ruthenium monoboride (space group I41md, #109)
functional: DFT-r2SCAN
volume-normalized absorption cross section of a small nanosphere in water (400–700 nm): 9.6 μm²/μm³
volume-normalized absorption cross section of a small nanosphere in water (700–1350 nm): 5.1 μm²/μm³

ThV2O6 (space group C2/m)
functional: DFT-HSE06
calculated minimum vertical gap between the valence and conduction bands: 2.77 eV
calculated energy gap including spin-orbit interaction: 2.66 eV

Cu2NiO4 (space group I41/a)
functional: r²SCAN+U
effective mass of electrons in the (001) plane: 5.8 mₑ
effective electron mass in the c direction: 6.3 mₑ

Y3PtGa3Sn2 (space group P-62m, #189)
functional: DFT-r2SCAN
CIE 1976 lightness: 79
CIELAB a*: -3
CIELAB yellow-blue coordinate b*: 3
C*_ab: 4

K2InCl3 (space group Pmmn, #59)
functional: r²SCAN+rVV10
m_e*: 1.40 mₑ

LaCo2Zn (space group R-3m, #166)
functional: DFT-r2SCAN
B_0: 84 GPa

NaTl2F7 (space group R-3m)
functional: DFT-r2SCAN
calculated minimum vertical band gap in the presence of SOC: 2.77 eV

MgRh4Zn5 (space group C2/m, #12)
functional: DFT-r2SCAN
CIE 1976 lightness: 81
CIELAB a*: -1
CIELAB yellow-blue coordinate b*: 6
C*_ab: 6

high-temperature barium metasilicate
functional: DFT-r2SCAN
effective electron mass in the c direction: 0.40 mₑ
electron effective mass m_e* along the b direction: 0.47 mₑ
electron effective mass along [100]: 0.49 mₑ

BaTi8O16 (space group C2/c, #15)
functional: r²SCAN+U
mean Ba Bader volume: 26.6 Å³
mean Ti Bader volume: 7.1 Å³
mean O Bader volume: 13.6 Å³

K3ZnF5 (space group I4/mcm, #140)
functional: DFT-r2SCAN
E_f: -2.82 eV per atom

AgPdSbSe3 (space group P212121, #19)
functional: r²SCAN+rVV10
B_0: 37 GPa

C12H16Cl5N2Sb (space group P-1, #2)
functional: r²SCAN+rVV10
2p-projected electron count per N site in the occupied bands: 3.0
nitrogen 2p band centre (filled states only, valence band top at zero): -7.03 eV
1s-projected electron count per H site in the occupied bands: 0.6
hydrogen 1s band centre (filled states only, valence band top at zero): -6.29 eV
5s-projected electron count per Sb site in the occupied bands: 1.9
antimony 5s band centre (filled states only, valence band top at zero): -7.07 eV

Ca2RhIrN2 (space group Pmmm, #47)
functional: DFT-r2SCAN
remark: metallic, and in good metals electrons carry most of the heat
Pugh ratio (K/G): 2.01
longitudinal wave speed c_L: 5.15 km/s
transverse elastic wave velocity v_t: 2.82 km/s
average sound velocity: 3.14 km/s
Debye temperature: 369 K
minimum lattice thermal conductivity: 0.93 W/(m·K)

Zn7Ga2 (space group P-31m, #162)
functional: DFT-r2SCAN
volume: 15.1 Å³/atom

BaAgPuS3 (space group Cmcm, #63)
functional: r²SCAN+rVV10
volume: 24.7 Å³/atom

Na2MgBr4 (space group Cmmm, #65)
functional: r²SCAN+rVV10
avg. Bader charge (Na): 0.87 e
avg. Bader charge (Mg): 1.72 e
avg. Bader charge (Br): -0.86 e

Ti6OS2 (space group C2/m, #12)
functional: DFT-r2SCAN
density of states at the Fermi level: 0.44 per eV per atom

Li2AcUF8 (space group I-4)
functional: r²SCAN+U
μ_0M: 0.21 T

SrCaSn2Br8 (space group P2/m, #10)
functional: r²SCAN+rVV10 shifted to the HSE06 gap
photon energy at which the direct absorption coefficient reaches 1 μm⁻¹: 3.71 eV
calculated offset of the absorption onset above the band gap: 0.46 eV
photon energy at which the direct absorption coefficient reaches 10 μm⁻¹: 4.04 eV
absorption coefficient at 589 nm from direct transitions: 0.00 per μm
theoretical maximum power conversion efficiency of a 0.5 μm thick solar cell from direct absorption: 0.5 %

MgMn2AsO4 (space group C2/c, #15)
functional: r²SCAN+U
minimum magnesium–oxygen bond distance d_min: 2.06 Å
minimum manganese–oxygen bond distance d_min: 2.09 Å
minimum arsenic–oxygen bond distance d_min: 2.13 Å

Ba2AgSb (space group Fm-3m, #225)
functional: r²SCAN+rVV10
5p-projected electron count per Ba site in the occupied bands: 6.0
barium 5p band centre (filled states only, valence band top at zero): -14.09 eV
4d-projected electron count per Ag site in the occupied bands: 9.9
silver 4d band centre (filled states only, valence band top at zero): -4.52 eV
5s-projected electron count per Sb site in the occupied bands: 1.8
antimony 5s band centre (filled states only, valence band top at zero): -8.52 eV

Na2PbPuS4 (space group P2/m, #10)
functional: DFT-r2SCAN
m_h* (5° from c*): 0.47 mₑ
hole mass along the b-axis: 2.1 mₑ
m_h at 5° to [100]: 4.5 mₑ

La4CoGa (space group C2/c, #15)
functional: DFT-r2SCAN
μ_0M: 0.052 T
Fermi-level spin polarization: -14 %

Ag4Zn2Al3 (space group C2/m, #12)
functional: DFT-r2SCAN
C46: 5.4 GPa

NaPu2F8 (space group P-1, #2)
functional: r²SCAN+U
E_f: -3.87 eV per atom

NaAgGeBr4 (space group Imma, #74)
functional: r²SCAN+rVV10 shifted to the HSE06 gap
refractive index along the a axis at 589 nm: 2.20
index of refraction along b at a wavelength of 589 nm: 2.21
refractive index n_c at 589 nm: 2.25

YPd4Al8 (space group I4/mmm, #139)
functional: DFT-r2SCAN
density of states at the Fermi level: 0.25 per eV per atom

Ba3CaU2O9 (space group P-3m1, #164)
functional: r²SCAN+U
volume: 16.8 Å³/atom

FeSiP3O11 (space group R-3c, #167)
functional: r²SCAN+U
hydrostatic pressure coefficient of the energy gap: 38.7 meV/GPa
calculated bandgap volume deformation potential α_V: -1.97 eV
normalized volume derivative of the magnetic moment, (V/M)(dM/dV): 0.00
bulk modulus −V(∂P/∂V): 50.8 GPa

BaAlPbH (space group P3m1, #156)
functional: r²SCAN+rVV10
m* of holes parallel to the (001) plane: 0.14 mₑ
c-axis hole effective mass: 0.87 mₑ

Ca3Au2Sb2 (space group C2/m, #12)
functional: r²SCAN+rVV10
real relative permittivity (n² − k²) at 633 nm: 5.9
Im(ε) at 633 nm: 10